DFT results

[TASK] germanium vacancy (V_Ge) near the interface of SiO2 with (110)-oriented Si0.75Ge0.25 biaxially strained to match silicon, 2.8 Å from the interface 1 plane, in Si0.75Ge0.25, coordinated to 4 Si (remark: one site in one model; one charge is only metastable; a nearby site is lower; a lower state of another sort isn't counted; includes a wider rearrangement of the stack; not converged with the cell's size; the same calculation in HSE06 missed its lab check): Fermi level position above the Si0.75Ge0.25 VBM where the stable charge state changes between +1 and 0 = -0.79 eV
[DFT (r2SCAN)] In on Si's site with added H near the interface of pseudomorphic Si0.75Ge0.25 on Si(001), at a depth of 3.4 Å in the Si0.75Ge0.25 from interface 1 (remark: one site in one model; one charge is only metastable; the passivant doesn't stay bonded at the defect; the same calculation in HSE06 missed its lab check): Fermi level position above the Si0.75Ge0.25 VBM where the stable charge state changes between 0 and -2 = 0.94 eV